Simulation summary

LAK on r2SCAN geometries predicts that an O atom (bonded to 2 In and 2 Zn; 3.37 Å from the defect) at an O vacancy holding one H (charge +1; as H on metal; the missing O was bonded to 2 In and 1 Zn; nearest metals Zn at 1.9 Å, In at 2.1 Å, In at 2.3 Å, Ga at 3.2 Å and Ga at 3.3 Å) in amorphous InGaZnO4 (cooled at 270 K/ps) (remark: such values missed their lab check; a learned potential made the glass) has a nuclear quadrupole coupling constant C_Q of ¹⁷O of 2.72 MHz.